First-principles data

At the r2SCAN level, gamma-trigermanium tetranitride shows a hole effective mass in the heaviest direction of 1.13 m_e, an energy separation between the highest and second-highest valence bands at the VBM k-point of 0.74 eV, a smallest vertical gap to the next band up among states near the conduction band edge of 0.00 eV and a closest approach in energy of the top valence band to the next lower band around the VBM of 0.00 eV.

At the r2SCAN level, Cu2KO2Tl [Imm2, orthorhombic] shows a hole effective mass in the heaviest direction of 6.521 m_e, an energy separation between the highest and second-highest valence bands at the VBM k-point of 0.24 eV and an averaged effective mass of the heavier carrier type (electron or hole) of 1.45 m_e.

According to r2SCAN, O3Pb2Sr [P213, cubic] has a hole effective mass in the heaviest direction of 0.32 m_e, an energy separation between the highest and second-highest valence bands at the VBM k-point of 1.00 eV, a smallest vertical gap to the next band up among states near the conduction band edge of 0.00 eV, a closest approach in energy of the top valence band to the next lower band around the VBM of 0.88 eV, a magnitude of the exchange splitting of the conduction band edge of 0.00 eV and a magnitude of the exchange splitting of the valence band edge of 0.00 eV.

According to r2SCAN, AlO8Sn2Ta [P2, monoclinic] has a hole effective mass in the heaviest direction of 13.06 m_e, an energy separation between the highest and second-highest valence bands at the VBM k-point of 0.19 eV, a smallest vertical gap to the next band up among states near the conduction band edge of 0.65 eV and a closest approach in energy of the top valence band to the next lower band around the VBM of 0.09 eV.

At the r2SCAN+rVV10 level, tin(II) oxide [Cmce, orthorhombic] shows a hole effective mass in the heaviest direction of 4.93 m_e, an energy separation between the highest and second-highest valence bands at the VBM k-point of 1.71 eV, a smallest vertical gap to the next band up among states near the conduction band edge of 0.78 eV, a closest approach in energy of the top valence band to the next lower band around the VBM of 1.24 eV, a smallest principal electron effective mass in the layer plane of 0.26 m_e and a conduction-band effective mass ratio in the layer plane (heaviest to lightest direction) of 1.1.

At the r2SCAN level, ThTeSeI2 [C2/m] shows a hole effective mass in the heaviest direction of 5.11 m_e, an energy separation between the highest and second-highest valence bands at the VBM k-point of 0.27 eV, a smallest vertical gap to the next band up among states near the conduction band edge of 0.43 eV, a closest approach in energy of the top valence band to the next lower band around the VBM of 0.00 eV and an avg. in-plane mh* from r2SCAN of 3.63 m_e.

At the r2SCAN level, B2CsNbO6 [Pmn21, orthorhombic] shows a hole effective mass in the heaviest direction of 3.10 m_e, an energy separation between the highest and second-highest valence bands at the VBM k-point of 0.05 eV, a smallest vertical gap to the next band up among states near the conduction band edge of 0.22 eV, a closest approach in energy of the top valence band to the next lower band around the VBM of 0.00 eV, a magnitude of the exchange splitting of the conduction band edge of 0.00 eV and a magnitude of the exchange splitting of the valence band edge of 0.00 eV.

At the r2SCAN level, CaGa2SiO6 [P21] (remark: or more) shows a hole effective mass in the heaviest direction of 50 m_e.

At the r2SCAN level, α-copper(I) gallium oxide shows a hole effective mass in the heaviest direction of 4.29 m_e, an energy separation between the highest and second-highest valence bands at the VBM k-point of 0.98 eV, a minimum same-k energy spacing from the lowest conduction band to the next near the conduction band minimum of 4.00 eV and a closest approach in energy of the top valence band to the next lower band around the VBM of 0.71 eV.

At the r2SCAN+rVV10 level, Ag2ZnSnS4 [I-4] shows a hole effective mass in the heaviest direction of 1.02 m_e, an energy separation between the highest and second-highest valence bands at the VBM k-point of 0.22 eV, a smallest vertical gap to the next band up among states near the conduction band edge of 1.84 eV, a closest approach in energy of the top valence band to the next lower band around the VBM of 0.15 eV and an averaged effective mass of the heavier carrier type (electron or hole) of 0.76 m_e.

According to r2SCAN, NaPZn [Pnma, orthorhombic] has a hole effective mass in the heaviest direction of 0.98 m_e, an energy separation between the highest and second-highest valence bands at the VBM k-point of 0.04 eV, a smallest vertical gap to the next band up among states near the conduction band edge of 0.00 eV, a closest approach in energy of the top valence band to the next lower band around the VBM of 0.01 eV and an average effective mass of the heavier carrier (r2SCAN) of 0.79 m_e.

According to r2SCAN+rVV10, MnS [P63/mmc] has a hole effective mass in the heaviest direction of 0.60 m_e, an energy separation between the highest and second-highest valence bands at the VBM k-point of 0.00 eV, a smallest vertical gap to the next band up among states near the conduction band edge of 1.58 eV and a closest approach in energy of the top valence band to the next lower band around the VBM of 0.00 eV.

According to PBE, MnVSe [F-43m] has a hole effective mass in the heaviest direction of 0.85 m_e, a m*_DOS,h of 3.57 m_e, an energy separation between the highest and second-highest valence bands at the VBM k-point of 0.00 eV, a closest approach in energy of the top valence band to the next lower band around the VBM of 0.00 eV and an n-type Fermi surface complexity factor Nv*K* of 3.3.

At the r2SCAN level, Ga7P7Si2 [Pmm2, orthorhombic] shows a hole effective mass in the heaviest direction of 0.85 m_e, an energy separation between the highest and second-highest valence bands at the VBM k-point of 0.03 eV, a smallest vertical gap to the next band up among states near the conduction band edge of 0.04 eV, a closest approach in energy of the top valence band to the next lower band around the VBM of 0.01 eV, a magnitude of the exchange splitting of the conduction band edge of 0.00 eV and a magnitude of the exchange splitting of the valence band edge of 0.00 eV.

At the r2SCAN level, thallium antimony disulfide [Cm, monoclinic] shows a hole effective mass in the heaviest direction of 0.55 m_e, an energy separation between the highest and second-highest valence bands at the VBM k-point of 1.75 eV, a smallest vertical gap to the next band up among states near the conduction band edge of 1.40 eV and a closest approach in energy of the top valence band to the next lower band around the VBM of 1.61 eV.

According to r2SCAN, NaCrGeS4 [Pm] (remark: or more) has a hole effective mass in the heaviest direction of 50 m_e.

At the r2SCAN level, O20Sb12Ti [I23, cubic] shows a hole effective mass in the heaviest direction of 1.68 m_e, an energy separation between the highest and second-highest valence bands at the VBM k-point of 0.00 eV, a smallest vertical gap to the next band up among states near the conduction band edge of 0.00 eV, a closest approach in energy of the top valence band to the next lower band around the VBM of 0.00 eV, a magnitude of the exchange splitting of the conduction band edge of 0.00 eV and a magnitude of the exchange splitting of the valence band edge of 0.00 eV.

At the r2SCAN+rVV10 level, CuScTe2 [P3m1, trigonal] shows a hole effective mass in the heaviest direction of 0.70 m_e, an energy separation between the highest and second-highest valence bands at the VBM k-point of 0.01 eV, a smallest vertical gap to the next band up among states near the conduction band edge of 1.10 eV, a closest approach in energy of the top valence band to the next lower band around the VBM of 0.00 eV and an n-type Fermi surface complexity factor Nv*K* of 4.9.

According to a calculation of effective masses (r2SCAN on HSE06's structure, without spin-orbit coupling), AsBrGa2Se [Pmn21, orthorhombic] (remark: or more) has a hole effective mass in the heaviest direction of 50 m_e.

According to r2SCAN+rVV10, caesium silver indium chloride double perovskite [Fm-3m, cubic] has a hole effective mass in the heaviest direction of 0.83 m_e, an energy separation between the highest and second-highest valence bands at the VBM k-point of 0.00 eV, a smallest vertical gap to the next band up among states near the conduction band edge of 4.02 eV and a closest approach in energy of the top valence band to the next lower band around the VBM of 0.00 eV.

At the r2SCAN level, AgAuBr2Cl2 [C2/c] shows a hole effective mass in the heaviest direction of 10.1 m_e, an energy separation between the highest and second-highest valence bands at the VBM k-point of 0.34 eV, a smallest vertical gap to the next band up among states near the conduction band edge of 0.30 eV, a closest approach in energy of the top valence band to the next lower band around the VBM of 0.02 eV and an electron effective mass averaged in the layer plane from r2SCAN of 1.46 m_e.

At the r2SCAN+rVV10 level, InSbSi2Te6 [R3, rhombohedral] shows a hole effective mass in the heaviest direction of 1.27 m_e, an energy separation between the highest and second-highest valence bands at the VBM k-point of 0.66 eV, a smallest vertical gap to the next band up among states near the conduction band edge of 0.99 eV, a closest approach in energy of the top valence band to the next lower band around the VBM of 0.37 eV and an n-type Fermi surface complexity factor Nv*K* of 6.0.

According to r2SCAN, willemite-II trisilicon tetranitride has a hole effective mass in the heaviest direction of 1.46 m_e, an energy separation between the highest and second-highest valence bands at the VBM k-point of 0.73 eV, a smallest vertical gap to the next band up among states near the conduction band edge of 0.01 eV and a closest approach in energy of the top valence band to the next lower band around the VBM of 0.00 eV.

At the r2SCAN+rVV10 level, As4CdSi2Zn [I-4, tetragonal] shows a hole effective mass in the heaviest direction of 0.47 m_e, an energy separation between the highest and second-highest valence bands at the VBM k-point of 0.11 eV, a smallest vertical gap to the next band up among states near the conduction band edge of 0.09 eV, a closest approach in energy of the top valence band to the next lower band around the VBM of 0.04 eV, a magnitude of the exchange splitting of the conduction band edge of 0.00 eV and a magnitude of the exchange splitting of the valence band edge of 0.00 eV.